Calculated properties

According to PBEsol, LiAgGa2S4 in I-42m, no. 121 has a formation energy of -0.77 eV per atom.

According to PBEsol, TaNbW2 in F-43m, no. 216 (pressurized to 12 GPa) has an a-axis lattice constant of 6.320 Å, a ρ of 16.88 g/cm^3, an average nearest-neighbour interatomic distance of 2.737 Å, a min. Nb–1NN distance of 2.737 Å, a d_max from Nb to its first coordination shell of 2.737 Å and a volume change of -4.162 %.

At the LDA level, CoCu in P-6m2 shows a D(E) averaged from about 0.2 eV below to about 0.2 eV above EF of 1.032 states/eV per atom, a mean magnitude of the group velocity on the Fermi surface of 3.151 10⁵ m/s, a spin polarization ratio near the Fermi energy of -67.91 % and a largest atomic spin magnetic moment of 1.546 μB.

At the PBEsol level, AlBN2 in R3m, no. 160 shows a computed smallest direct gap of 3.787 eV.